Simulation summary

Task: estimate the PBEsol result for a neutral Zr vacancy (next to 3 C and 3 N) in Zr3CN2 (P-3m1) (24-atom cell).
Answer: mean outward NN displacement Δr around the defect 0.099 Å and largest atomic shift in the host crystal 0.128 Å

Task: estimate the PBEsol result for the Vac$_\text{O}$ (q = 0) defect in Ba$_2$OS (R$\bar{3}$m) (28 atoms/cell).
Answer: mean outward NN displacement Δr around the defect 0.178 Å and largest atomic shift in the host crystal 0.186 Å

Q: What does PBEsol give for a neutral Fe vacancy in L12 AlFe3 (Pm-3m) (32-atom cell)?
A: The mean outward NN displacement Δr around the defect is -0.024 Å and the largest atomic shift in the host crystal is 0.065 Å.

Q: What does PBEsol give for the Vac$_\text{Al}$ (q = 0) defect in ordered Ga$_{0.5}$Al$_{0.5}$P (P3m1) (36 atoms/cell)?
A: The mean outward NN displacement Δr around the defect is -0.146 Å and the largest atomic shift in the host crystal is 0.149 Å.